First-principles data

compound  symmetry  theory  remark  enthalpy of formation [eV/atom]
ZrTe5  Cmcm, orthorhombic  r²SCAN+D3(BJ)  -  -0.6
Li2RhGa  F-43m, cubic  PBE  doubtful: it includes the strain energy of another functional's geometry  -0.5
ZrTi2Si3O12  P1  r2SCAN  doubtful: it includes the strain energy of another functional's geometry  -3.2
MgCu2ZnO4  Pmmm, orthorhombic  PBEsol  -  -1.3